Relaxed structures from a DFT study of Be on Ga's site next to C on O's site in Ga2O3 (C2/m)

They can include metastable forms and reference structures, such as a clean host or a free molecule. Learned potentials proposed many of the starting structures, and made any amorphous part.

A periodic cell (BeCGa67O101, charge -1), relaxed in DD-r2SCAN (26.5% exact exchange):
170
Lattice="-3.3153 -4.5262 -11.2031 -1.3831 -12.0698 5.6015 -10.7797 6.0349 -5.6015" pbc="T T T"
Ga -13.4 1.501 -15.168
O -12.956 -4.538 -13.408
O -12.988 -1.534 -13.438
O -12.963 1.508 -13.402
Ga -10.099 -3.012 -12.862
Ga -10.121 -0.022 -12.795
O -9.109 -4.514 -12.566
O -9.107 -1.51 -12.552
Ga -13.298 -3.025 -12.254
Ga -13.306 -0.018 -12.269
Ga -13.282 -6.043 -12.244
O -11.415 -6.039 -11.562
O -5.338 -4.528 -11.567
O -11.429 -3.045 -11.576
O -11.5 -0.13 -11.621
O -13.488 -1.545 -10.855
O -13.44 -7.558 -10.829
O -7.375 -6.035 -10.834
O -13.465 -4.54 -10.849
O -7.372 -3.024 -10.839
C -9.619 1.639 -10.314
Ga -11.601 -10.559 -10.165
Ga -5.503 -6.043 -10.167
Ga -11.583 -4.528 -10.174
Ga -5.499 -3.024 -10.171
Ga -11.592 -1.51 -10.175
Ga -11.575 -7.551 -10.142
Ga -11.57 1.528 -10.148
O -9.681 -7.537 -9.837
O -3.611 -6.042 -9.849
O -9.685 -4.527 -9.834
O -9.699 -1.519 -9.836
Ga -8.751 0.08 -9.617
Ga -8.716 -9.054 -9.532
Ga -8.697 -6.031 -9.531
Ga -8.709 -3.004 -9.549
O -11.874 -12.044 -8.971
O -5.845 -7.555 -9.008
O -11.923 -6.034 -9.013
O -5.84 -4.534 -9.015
O -11.939 -3.025 -9.019
O -5.811 -1.524 -9.011
O -11.977 -0.017 -9.014
O -12.016 3.043 -9.007
O -11.85 -9.076 -8.949
O -8.37 -12.006 -7.754
O -8.248 -6.044 -7.77
O -8.245 -3.019 -7.786
O -8.267 -0.015 -7.841
O -8.362 -9.084 -7.748
Ga -5.396 -4.528 -7.252
Ga -11.478 -3.01 -7.259
Ga -11.489 -0.006 -7.264
Ga -11.475 3.025 -7.278
Ga -5.39 -10.574 -7.241
Ga -11.492 -8.998 -7.168
Ga -5.393 -7.55 -7.242
Ga -11.476 -6.01 -7.249
Ga -5.386 -1.505 -7.246
O -4.397 -12.081 -6.969
O -4.412 -9.063 -6.975
O -10.485 -7.508 -6.96
O -4.413 -6.036 -6.968
O -10.484 -4.509 -6.967
O -4.415 -3.021 -6.958
O -10.498 -1.506 -6.962
O -10.491 1.504 -7.048
O -10.493 4.526 -6.955
Ga -8.571 1.547 -6.796
Ga -2.53 -2.998 -6.654
Ga -8.597 -1.493 -6.658
Ga -8.587 -13.562 -6.624
Ga -8.604 -7.55 -6.568
Ga -8.589 -4.525 -6.627
Ga -8.575 -10.527 -6.498
O -10.662 -10.547 -6.409
O -6.703 -13.596 -5.976
O -12.894 -8.907 -6.026
O -6.706 -7.525 -5.951
O -12.8 -6.003 -5.964
O -6.709 -4.514 -5.953
O -6.719 -1.501 -5.965
O -6.739 1.525 -5.996
O -6.705 -10.558 -5.949
O -8.76 -0.008 -5.267
O -8.756 3.026 -5.295
O -8.694 -12.12 -5.239
O -8.756 -8.991 -5.187
O -8.745 -6.011 -5.229
O -2.65 -4.522 -5.249
O -8.753 -3.016 -5.239
O -2.698 -1.461 -5.245
Ga -12.907 -7.562 -4.56
Ga -6.869 -6.015 -4.557
Ga -6.877 -3.004 -4.563
Ga -6.909 0.014 -4.585
Ga -6.901 3.029 -4.582
Ga -6.873 -12.077 -4.547
Ga -6.936 -9.028 -4.513
O -4.991 -15.096 -4.252
O -4.985 -12.065 -4.262
O -11.071 1.487 -4.283
O -5.011 -9.046 -4.229
O -11.023 -7.622 -4.242
O -4.97 -6.011 -4.232
O -11.063 -4.556 -4.234
O -4.977 -3.006 -4.231
O -11.069 -1.532 -4.234
O -5.012 0.018 -4.234
Be -10.119 -8.992 -4.064
Ga -4.017 -13.578 -3.97
Ga -4.016 -10.55 -3.956
Ga -4.017 -7.542 -3.951
Ga -10.099 -6.105 -3.961
Ga -3.97 -4.508 -3.951
Ga -4.002 -1.485 -3.953
Ga -10.079 -0.019 -3.975
Ga -10.089 3.002 -4.006
Ga -10.08 -3.048 -3.949
O -7.194 -10.57 -3.402
O -7.186 -7.501 -3.385
O -7.21 -4.507 -3.401
O -7.226 -1.496 -3.413
O -7.239 1.527 -3.425
O -9.721 -9.064 -2.388
O -3.596 -13.556 -2.213
O -3.567 -10.557 -2.189
O -3.572 -7.54 -2.18
O -9.622 -6.037 -2.196
O -3.562 -4.518 -2.174
O -9.631 -3.034 -2.182
O -3.572 -1.489 -2.182
O -3.562 1.529 -2.19
Ga -6.772 -1.499 -1.651
Ga -6.763 -10.554 -1.646
Ga -6.758 -7.531 -1.628
Ga -6.769 -4.513 -1.639
O -5.795 -12.064 -1.353
O -11.86 -4.538 -1.363
O -5.788 -3.004 -1.353
O -5.787 -9.045 -1.344
O -5.789 -6.019 -1.327
Ga -9.962 -7.614 -1.181
Ga -3.896 -12.072 -1.025
Ga -3.894 -9.053 -1.031
Ga -3.895 -6.03 -1.027
Ga -9.969 -4.55 -1.028
Ga -3.893 -3.004 -1.033
Ga -3.899 0.016 -1.032
O -2.023 -9.045 -0.36
O -8.118 -7.557 -0.372
O -2.026 -6.039 -0.355
O -2.018 -3.019 -0.361
O -8.092 -4.524 -0.339
O -4.063 -10.546 0.367
O -4.066 -7.54 0.38
O -10.125 -6.015 0.374
O -4.065 -4.526 0.382
Ga -2.179 -10.572 1.037
Ga -2.184 -7.551 1.042
Ga -2.19 -4.534 1.04
O -6.385 -9.043 1.361
O -6.393 -6.032 1.382
Ga -5.398 -10.55 1.648
Ga -5.402 -7.535 1.664
O -2.513 -12.077 2.186
O -2.531 -9.058 2.192
O -2.531 -6.044 2.198
Ga -2.075 -12.075 3.95
Ga -2.059 -9.067 3.95

A periodic cell (BeCGa67O101, charge +3), relaxed in r2SCAN:
170
Lattice="-3.3555 -4.5596 -11.2827 -1.3864 -12.1589 5.6413 -10.8701 6.0794 -5.6413" pbc="T T T"
Ga -13.52 1.529 -15.261
O -13.086 -4.544 -13.474
O -13.091 -1.522 -13.487
O -13.073 1.506 -13.489
Ga -10.174 -3.015 -12.912
Ga -10.152 0.026 -12.939
O -9.19 -4.545 -12.62
O -9.167 -1.496 -12.639
Ga -13.452 -6.049 -12.32
Ga -13.431 -3.03 -12.323
Ga -13.414 -0.01 -12.336
O -5.377 -4.572 -11.685
O -11.501 0.002 -11.652
O -11.54 -6.054 -11.627
O -11.523 -3.038 -11.621
O -7.416 -6.105 -11.007
O -13.613 -7.581 -10.922
O -13.606 -4.542 -10.923
O -7.439 -3.065 -10.929
O -13.589 -1.518 -10.922
Ga -5.5 -6.076 -10.349
Ga -11.677 1.494 -10.265
Ga -11.673 -10.62 -10.229
Ga -11.745 -7.583 -10.248
Ga -11.701 -4.557 -10.234
Ga -5.567 -3.08 -10.237
Ga -11.682 -1.541 -10.228
O -9.831 -7.599 -9.963
O -3.609 -6.067 -9.976
O -9.738 -10.607 -9.85
O -9.76 -1.577 -9.879
O -9.744 1.472 -9.94
Ga -8.792 -9.076 -9.803
Ga -8.797 -6.12 -9.807
O -9.758 -4.598 -9.824
Ga -8.74 -3.08 -9.585
Ga -8.797 -0.06 -9.569
O -5.742 -7.612 -9.261
O -12.004 -12.125 -9.066
O -12.048 -9.104 -9.084
O -12.062 -6.078 -9.081
O -5.931 -4.613 -9.111
O -12.03 -3.06 -9.065
O -12.003 -0.013 -9.091
O -11.91 3.05 -9.141
O -5.945 -1.584 -9.048
O -8.011 -8.729 -8.054
O -8.014 -6.475 -8.053
O -8.295 -12.115 -7.807
O -8.293 -3.099 -7.795
O -8.285 -0.009 -7.818
C -7.495 -7.601 -7.695
Ga -5.433 -7.606 -7.445
Ga -11.511 3.035 -7.355
Ga -5.461 -13.673 -7.312
Ga -5.495 -10.622 -7.339
Ga -11.569 -9.097 -7.334
Ga -11.57 -6.098 -7.334
Ga -5.489 -4.598 -7.333
Ga -11.544 -3.061 -7.303
Ga -5.456 -1.563 -7.278
Ga -11.53 -0.015 -7.321
O -10.531 1.509 -7.054
O -10.517 4.563 -7.097
O -4.504 -12.132 -7.013
O -10.514 -10.587 -7.049
O -4.503 -9.106 -7.008
O -10.523 -7.598 -7.033
O -4.492 -6.11 -7.01
O -10.523 -4.607 -7.038
O -4.486 -3.095 -7.005
O -10.549 -1.543 -7.007
Ga -8.653 -13.706 -6.697
Ga -2.558 -3.057 -6.709
Ga -8.65 -1.513 -6.675
Ga -8.65 1.509 -6.63
Ga -8.713 -10.721 -6.524
Ga -8.718 -4.489 -6.519
O -6.79 -13.676 -5.988
O -6.858 -10.512 -6.022
O -12.891 -9.121 -6.031
O -12.895 -6.097 -6.03
O -6.858 -4.7 -6.022
O -6.788 -1.547 -5.969
O -6.769 1.522 -5.955
Be -9.657 -7.603 -5.73
O -8.879 -9.029 -5.285
O -8.887 -6.172 -5.285
O -2.705 -4.573 -5.299
O -2.706 -1.54 -5.311
O -8.817 -0.003 -5.264
O -8.808 3.054 -5.262
O -8.831 -12.175 -5.23
O -8.839 -3.035 -5.221
Ga -13.064 -7.609 -4.671
Ga -6.946 0.04 -4.553
Ga -6.918 3.061 -4.561
Ga -6.966 -12.25 -4.531
Ga -7.013 -9.243 -4.477
O -10.939 -7.608 -4.463
Ga -7.017 -5.965 -4.483
Ga -6.96 -2.954 -4.531
O -5.053 -15.206 -4.277
O -5.08 -12.153 -4.273
O -5.11 -9.117 -4.319
O -5.111 -6.094 -4.329
O -11.155 -4.528 -4.294
O -5.067 -3.046 -4.287
O -11.18 -1.497 -4.268
O -5.039 0.011 -4.271
O -11.127 1.511 -4.321
Ga -4.082 -13.677 -3.982
Ga -4.08 -10.631 -3.997
Ga -4.089 -7.605 -4.017
Ga -4.076 -4.578 -4.046
Ga -4.056 -1.519 -4.029
Ga -10.16 0.004 -3.969
Ga -10.171 3.042 -3.984
Ga -10.179 -9.21 -3.857
Ga -10.196 -6.002 -3.861
Ga -10.204 -2.997 -3.929
O -7.281 -7.6 -3.529
O -7.364 -10.712 -3.39
O -7.364 -4.49 -3.401
O -7.321 -1.469 -3.4
O -7.284 1.555 -3.401
O -3.588 -4.585 -2.286
O -3.558 -1.511 -2.272
O -3.601 -13.693 -2.219
O -3.611 -10.643 -2.228
O -3.617 -7.613 -2.248
O -9.654 -6.064 -2.156
O -9.721 -3.017 -2.174
O -3.549 1.519 -2.224
O -9.639 -9.121 -2.15
Ga -6.835 -7.6 -1.681
Ga -6.836 -10.673 -1.613
Ga -6.84 -4.526 -1.631
Ga -6.841 -1.493 -1.636
O -5.851 -12.196 -1.378
O -5.859 -9.129 -1.427
O -5.86 -6.067 -1.416
O -11.966 -4.552 -1.399
O -5.83 -3.016 -1.393
Ga -3.887 -3.045 -1.156
Ga -3.936 -12.169 -1.072
Ga -3.933 -9.126 -1.069
Ga -3.923 -6.089 -1.11
Ga -3.916 -0.008 -1.096
Ga -10.035 -7.592 -0.98
Ga -10.072 -4.535 -1.007
O -2.011 -3.051 -0.481
O -2.03 -9.137 -0.38
O -2.028 -6.093 -0.409
O -8.138 -7.577 -0.349
O -8.171 -4.541 -0.339
O -4.091 -10.655 0.337
O -4.093 -7.598 0.328
O -4.069 -4.551 0.261
O -10.209 -6.062 0.368
Ga -2.145 -4.591 0.929
Ga -2.212 -10.633 1.023
Ga -2.214 -7.6 1.03
O -6.39 -9.09 1.382
Ga -5.424 -10.63 1.647
Ga -5.382 -7.582 1.686
O -2.444 -12.191 2.156
O -2.568 -9.12 2.191
O -2.585 -6.057 2.162
Ga -2.062 -12.166 3.952

A periodic cell (BeCGa67O101, charge +1), relaxed in r2SCAN:
170
Lattice="-3.3555 -4.5596 -11.2827 -1.3864 -12.1589 5.6413 -10.8701 6.0794 -5.6413" pbc="T T T"
Ga -13.511 1.521 -15.276
O -13.047 -4.577 -13.454
O -13.063 -1.51 -13.502
O -13.047 1.533 -13.503
Ga -10.154 -3.006 -12.973
Ga -10.182 0.064 -12.965
O -9.199 -1.474 -12.659
O -9.214 -4.549 -12.621
Ga -13.388 -3.022 -12.356
Ga -13.423 -6.097 -12.297
Ga -13.382 0.023 -12.344
O -11.507 -3.024 -11.671
O -11.5 -6.094 -11.562
O -5.413 -4.559 -11.614
O -11.512 0.012 -11.65
O -13.577 -7.602 -10.917
O -7.466 -6.089 -10.909
O -7.468 -3.043 -10.909
O -13.557 -1.532 -10.931
O -13.518 -4.625 -10.846
Ga -11.672 -7.785 -10.371
Ga -11.635 -4.465 -10.346
Ga -11.672 1.548 -10.267
Ga -5.565 -6.078 -10.225
Ga -5.576 -3.042 -10.213
Ga -11.685 -1.485 -10.228
O -9.774 -7.677 -9.961
O -3.651 -6.076 -9.913
O -9.811 -4.595 -9.854
O -9.781 -1.532 -9.91
O -9.766 1.518 -9.927
Ga -8.772 -9.17 -9.644
Ga -8.826 -6.138 -9.642
Ga -8.798 -3.057 -9.606
Ga -8.793 -0.008 -9.614
O -12.125 -9.261 -9.205
O -12.057 -12.205 -9.09
O -5.907 -7.602 -9.062
O -5.933 -4.567 -9.059
O -12.015 -3.052 -9.089
O -5.924 -1.515 -9.066
O -12.037 0.024 -9.086
O -12.02 3.054 -9.091
O -11.793 -6.544 -8.841
O -8.341 -12.135 -7.839
O -8.39 -9.079 -7.844
O -8.467 -6.134 -7.837
O -8.355 -3.067 -7.833
O -8.326 -0.014 -7.844
C -11.423 -6.981 -7.705
Ga -11.632 -8.993 -7.437
Ga -5.45 -13.673 -7.274
Ga -5.451 -10.641 -7.297
Ga -5.339 -7.599 -7.323
Ga -5.436 -4.55 -7.295
Ga -11.605 -3.026 -7.295
Ga -5.436 -1.509 -7.295
Ga -11.575 0.009 -7.308
Ga -11.586 3.036 -7.311
O -10.623 -10.533 -7.055
O -4.457 -12.154 -6.989
O -4.417 -9.145 -6.997
O -4.416 -6.057 -7.014
O -4.443 -3.03 -7.014
O -10.593 -1.513 -7.023
O -10.584 1.525 -7.015
O -10.585 4.55 -7.045
O -10.648 -4.515 -6.862
Ga -8.681 -13.664 -6.682
Ga -8.717 -10.622 -6.686
Ga -8.45 -7.602 -6.654
Ga -8.731 -4.565 -6.676
Ga -2.528 -3.026 -6.695
Ga -8.688 -1.53 -6.68
Ga -8.675 1.512 -6.703
Be -11.553 -5.71 -6.603
O -6.799 -13.672 -5.985
O -6.797 -10.613 -6.002
O -12.909 -9.097 -6.021
O -6.674 -7.596 -6.002
O -6.799 -4.589 -6.019
O -6.785 -1.532 -5.999
O -6.787 1.509 -6.01
O -12.897 -5.955 -5.875
O -8.849 -12.134 -5.284
O -8.832 -9.064 -5.317
O -8.835 -6.125 -5.31
O -2.693 -4.546 -5.293
O -8.835 -3.045 -5.267
O -2.702 -1.493 -5.28
O -8.841 -0.011 -5.277
O -8.837 3.024 -5.305
Ga -6.956 -12.159 -4.591
Ga -6.908 -9.138 -4.576
Ga -13.084 -7.572 -4.59
Ga -6.898 -6.068 -4.597
Ga -6.946 -3.039 -4.604
Ga -6.958 -0.018 -4.596
Ga -6.95 3.007 -4.607
O -11.137 -7.587 -4.432
O -5.043 -15.202 -4.258
O -5.041 -12.157 -4.261
O -5.005 -9.128 -4.262
O -5.002 -6.077 -4.265
O -5.033 -3.045 -4.27
O -5.054 -0.012 -4.254
O -11.169 -4.571 -4.199
O -11.166 -1.519 -4.241
O -11.157 1.515 -4.244
Ga -4.054 -13.684 -3.969
Ga -10.183 -9.112 -4.011
Ga -4.015 -7.602 -3.974
Ga -10.155 -6.09 -3.977
Ga -4.015 -4.552 -3.981
Ga -10.174 -3.041 -3.966
Ga -4.043 -1.521 -3.975
Ga -10.162 -0.007 -3.956
Ga -10.167 3.044 -3.999
Ga -4.035 -10.65 -3.946
O -7.27 -7.599 -3.459
O -7.3 -4.569 -3.463
O -7.303 -10.636 -3.434
O -7.309 -1.53 -3.422
O -7.308 1.504 -3.442
O -3.561 -13.653 -2.2
O -3.539 -10.639 -2.186
O -9.719 -9.123 -2.239
O -3.549 -7.603 -2.203
O -9.698 -6.115 -2.225
O -3.564 -4.552 -2.204
O -9.704 -3.04 -2.187
O -3.59 -1.515 -2.195
O -3.606 1.526 -2.19
Ga -6.823 -10.641 -1.656
Ga -6.816 -7.603 -1.677
Ga -6.798 -4.568 -1.707
Ga -6.836 -1.516 -1.654
O -5.824 -12.152 -1.371
O -5.826 -9.121 -1.389
O -5.82 -6.085 -1.395
O -11.98 -4.561 -1.358
O -5.841 -3.038 -1.384
Ga -10.07 -7.625 -1.062
Ga -3.911 -6.081 -1.051
Ga -10.077 -4.595 -1.085
Ga -3.899 -12.138 -1.022
Ga -3.921 -9.113 -1.025
Ga -3.927 -3.039 -1.045
Ga -3.938 0.003 -1.035
O -8.163 -7.629 -0.383
O -2.031 -6.071 -0.352
O -8.171 -4.612 -0.449
O -2.039 -3.033 -0.351
O -2.053 -9.087 -0.329
O -10.247 -6.121 0.302
O -4.121 -10.616 0.38
O -4.096 -7.59 0.363
O -4.079 -4.567 0.354
Ga -8.339 -6.177 1.002
Ga -2.192 -4.56 1.043
Ga -2.251 -10.622 1.132
Ga -2.203 -7.591 1.051
O -6.435 -9.13 1.375
O -6.424 -6.112 1.355
Ga -5.453 -10.65 1.674
Ga -5.428 -7.622 1.663
O -2.576 -9.095 2.241
O -2.566 -6.068 2.215
O -2.587 -12.166 2.26
Ga -2.103 -12.167 4.017

A periodic cell (BeCGa67O101, charge -1), relaxed in r2SCAN:
170
Lattice="-3.3555 -4.5596 -11.2827 -1.3864 -12.1589 5.6413 -10.8701 6.0794 -5.6413" pbc="T T T"
Ga -13.521 1.512 -15.273
O -13.065 -4.571 -13.503
O -13.096 -1.544 -13.532
O -13.071 1.52 -13.496
Ga -10.195 -3.034 -12.956
Ga -10.218 -0.023 -12.891
O -9.197 -4.547 -12.658
O -9.194 -1.521 -12.645
Ga -13.424 -0.017 -12.356
Ga -13.402 -6.088 -12.332
Ga -13.417 -3.047 -12.344
O -11.532 -3.066 -11.656
O -11.601 -0.125 -11.699
O -11.518 -6.084 -11.643
O -5.394 -4.561 -11.646
O -13.56 -7.614 -10.909
O -7.447 -6.079 -10.913
O -13.583 -4.573 -10.929
O -7.444 -3.045 -10.919
O -13.605 -1.555 -10.935
C -9.707 1.659 -10.361
Ga -11.704 -10.639 -10.239
Ga -11.678 -7.607 -10.214
Ga -5.557 -6.087 -10.238
Ga -11.686 -4.562 -10.246
Ga -5.554 -3.047 -10.242
Ga -11.696 -1.522 -10.245
Ga -11.667 1.539 -10.22
O -9.769 -7.594 -9.905
O -3.651 -6.086 -9.915
O -9.773 -4.562 -9.902
O -9.788 -1.53 -9.904
Ga -8.837 0.082 -9.683
Ga -8.795 -9.121 -9.597
Ga -8.777 -6.076 -9.596
Ga -8.79 -3.027 -9.615
O -5.91 -7.61 -9.072
O -12.036 -6.079 -9.078
O -5.907 -4.567 -9.079
O -12.053 -3.049 -9.084
O -5.877 -1.535 -9.075
O -12.095 -0.02 -9.078
O -12.132 3.068 -9.072
O -11.989 -12.134 -9.038
O -11.966 -9.143 -9.017
O -8.33 -0.017 -7.897
O -8.432 -12.097 -7.809
O -8.425 -9.15 -7.801
O -8.313 -6.089 -7.824
O -8.31 -3.041 -7.841
Ga -5.442 -10.651 -7.295
Ga -5.444 -7.605 -7.295
Ga -11.574 -6.055 -7.303
Ga -5.446 -4.562 -7.306
Ga -11.576 -3.033 -7.313
Ga -5.437 -1.517 -7.3
Ga -11.589 -0.007 -7.32
Ga -11.575 3.047 -7.334
Ga -11.592 -9.065 -7.226
O -10.581 1.515 -7.108
O -4.441 -12.169 -7.021
O -4.455 -9.13 -7.027
O -10.575 -7.565 -7.014
O -4.455 -6.081 -7.018
O -10.574 -4.543 -7.019
O -4.457 -3.044 -7.01
O -10.588 -1.517 -7.013
O -10.584 4.559 -7.005
Ga -8.645 1.559 -6.847
Ga -8.662 -13.662 -6.672
Ga -8.664 -4.558 -6.676
Ga -2.557 -3.02 -6.7
Ga -8.672 -1.504 -6.707
Ga -8.68 -7.607 -6.614
O -10.748 -10.625 -6.461
Ga -8.649 -10.606 -6.547
O -12.998 -8.977 -6.065
O -6.761 -13.696 -6.015
O -6.764 -10.635 -5.987
O -6.765 -7.581 -5.99
O -12.904 -6.049 -6.003
O -6.768 -4.548 -5.993
O -6.777 -1.513 -6.005
O -6.797 1.536 -6.037
O -8.771 -12.209 -5.276
O -8.82 -6.056 -5.268
O -2.677 -4.555 -5.289
O -8.827 -3.038 -5.279
O -2.724 -1.474 -5.285
O -8.834 -0.006 -5.309
O -8.831 3.048 -5.337
O -8.835 -9.057 -5.219
Ga -6.932 -12.166 -4.578
Ga -13.009 -7.617 -4.59
Ga -6.928 -6.059 -4.587
Ga -6.935 -3.026 -4.594
Ga -6.967 0.014 -4.618
Ga -6.959 3.05 -4.616
Ga -6.995 -9.096 -4.545
O -5.034 -15.207 -4.279
O -5.029 -12.154 -4.29
O -5.054 -9.113 -4.257
O -11.109 -7.681 -4.27
O -5.014 -6.055 -4.259
O -11.155 -4.587 -4.263
O -5.02 -3.028 -4.258
O -11.16 -1.542 -4.262
O -5.055 0.018 -4.262
O -11.161 1.499 -4.314
Be -10.2 -9.055 -4.09
Ga -4.053 -13.678 -3.995
Ga -4.052 -10.627 -3.981
Ga -4.052 -7.597 -3.977
Ga -10.186 -6.149 -3.988
Ga -4.004 -4.542 -3.977
Ga -10.162 -3.069 -3.976
Ga -4.036 -1.497 -3.979
Ga -10.161 -0.018 -4.002
Ga -10.171 3.024 -4.032
O -7.309 1.538 -3.451
O -7.264 -10.647 -3.427
O -7.255 -7.557 -3.41
O -7.279 -4.54 -3.426
O -7.295 -1.507 -3.438
O -9.796 -9.13 -2.409
O -3.615 -13.657 -2.227
O -3.587 -10.636 -2.204
O -3.594 -7.595 -2.195
O -9.691 -6.082 -2.212
O -3.583 -4.551 -2.188
O -9.7 -3.056 -2.197
O -3.594 -1.499 -2.196
O -3.582 1.539 -2.205
Ga -6.816 -10.633 -1.661
Ga -6.823 -4.546 -1.654
Ga -6.827 -1.51 -1.666
Ga -6.811 -7.587 -1.642
O -5.84 -12.154 -1.365
O -5.832 -9.112 -1.356
O -11.953 -4.571 -1.375
O -5.835 -3.026 -1.365
O -5.836 -6.063 -1.336
Ga -10.041 -7.67 -1.191
Ga -3.927 -12.161 -1.034
Ga -3.925 -9.12 -1.04
Ga -3.927 -6.074 -1.036
Ga -10.048 -4.584 -1.037
Ga -3.925 -3.026 -1.041
Ga -3.931 0.016 -1.04
O -2.038 -9.112 -0.359
O -8.179 -7.613 -0.373
O -2.041 -6.083 -0.355
O -2.034 -3.042 -0.361
O -8.155 -4.558 -0.34
O -4.094 -10.625 0.367
O -4.097 -7.595 0.38
O -10.204 -6.063 0.372
O -4.097 -4.559 0.382
Ga -2.194 -10.648 1.046
Ga -2.205 -4.566 1.049
Ga -2.199 -7.605 1.05
O -6.432 -9.11 1.373
O -6.442 -6.077 1.403
Ga -5.437 -10.629 1.662
Ga -5.441 -7.591 1.679
O -2.538 -12.166 2.201
O -2.557 -9.124 2.208
O -2.556 -6.088 2.213
Ga -2.086 -12.164 3.976
Ga -2.071 -9.133 3.976
